formula, symmetry, functional, shear modulus [GPa], Young's modulus [GPa]
TiTa3, Fm-3m, DFT-r2SCAN, 43, 118
CoGe, P6/mmm, DFT-PBEsol, 105, 264
K2NaSbS4, I-42m, r2SCAN+rVV10, 9.2, 24.3
Zn3SiAs4, I-42m, r2SCAN+rVV10, 17, 48
TiCa2O4, Fd-3m, r2SCAN+U, 64, 165
LiTaIr2, Fm-3m, DFT-r2SCAN, 114, 296
Li3MgZrNb3W4O24, R3, DFT-r2SCAN, 53, 135
Mg3AuGa3, C2/m, DFT-r2SCAN, 22, 58